DFT results

Formula & Case & Functional & Remark & E$_B$(W 4f7/2) (E$_F$ = 0, calibrated to one experimental line) [eV] & XPS chemical shift of W 4f7/2 from the substrate component [eV] \\
\hline
pristine W(110) & surface W atom (bonded to 10 W, and to F of the adsorbate; 0.1 Å above the adsorbate-free surface's top heavy atom; one of 7 alike) beside the adsorbed product of the step WF5* → WF4* + F* (earlier: WF6 dissociates at its bond to F), coverage 0.88 per nm² & PBEsol ΔSCF on r2SCAN+rVV10 geometries & its lab check passed, but had no case like this; the product may have lower forms & 31.45 & 0.06 \\